BaZn4O5 [Cmmm] / r²SCAN / magnetization M: 0.00 Bohr magnetons per atom
indium(III) telluride [P61] / r2SCAN+rVV10 / magnetization M: 0.00 Bohr magnetons per atom
Fe3Co4In [Im-3m] / r²SCAN / magnetization M: 1.87 Bohr magnetons per atom
ordered In0.25Ga0.75Sb [I-42m] / r2SCAN+rVV10 / magnetization M: 0.00 Bohr magnetons per atom
BiIn3Te6 [P21/m] / r²SCAN / magnetization M: 0.00 Bohr magnetons per atom
LaCr3As3 [P21/m] / r2SCAN+rVV10 / magnetization M: 0.00 Bohr magnetons per atom
Mg2Fe2Se5 [Pca21] / r2SCAN+rVV10 / magnetization M: 0.00 Bohr magnetons per atom
SrInAlO4 [Cmcm] / r²SCAN / magnetization M: 0.00 Bohr magnetons per atom
InGaV2O6 [Pnma] / r2SCAN+U / magnetization M: 0.00 Bohr magnetons per atom
Ru3As2 [Pm] / r2SCAN+rVV10 / magnetization M: 0.00 Bohr magnetons per atom
MgHfS2 [P63/mmc] / r2SCAN+rVV10 / magnetization M: 0.00 Bohr magnetons per atom
TiMn2Rh [P4/mmm] / r²SCAN (remark: the magnetic order is undecided) / magnetization M: 0.54 Bohr magnetons per atom
Li2Zr2TaN5 [C2/m] / r²SCAN / magnetization M: 0.00 Bohr magnetons per atom
Mn2PtAl [Pnma] / r²SCAN / magnetization M: 0.04 Bohr magnetons per atom
BiNbSb2Te6 [P312] / r2SCAN+rVV10 (remark: the magnetic order is undecided) / magnetization M: 0.01 Bohr magnetons per atom
Mn2SiO6 [Pnnm] / r2SCAN+U / magnetization M: 0.00 Bohr magnetons per atom
Zn2HfO4 [R-3m] / r²SCAN / magnetization M: 0.00 Bohr magnetons per atom
Ca2Mg2Cd2NiO7 [R-3m] / r²SCAN / magnetization M: 0.00 Bohr magnetons per atom
Mn3PdGa8 [P4/mmm] / r²SCAN / magnetization M: 0.13 Bohr magnetons per atom
Na4Cu2NiF10 [P21] / r²SCAN / magnetization M: 0.00 Bohr magnetons per atom
WFeBi2 [Cm] / r2SCAN+rVV10 (remark: the magnetic order is undecided) / magnetization M: 0.64 Bohr magnetons per atom
HfMo3O6 [P63/mcm] / r²SCAN / magnetization M: 0.00 Bohr magnetons per atom
NbPt3 [Pm-3m] / r²SCAN (remark: the magnetic order is undecided) / magnetization M: 0.00 Bohr magnetons per atom
ZrRuP2 [Pbcm] / r2SCAN+rVV10 / magnetization M: 0.00 Bohr magnetons per atom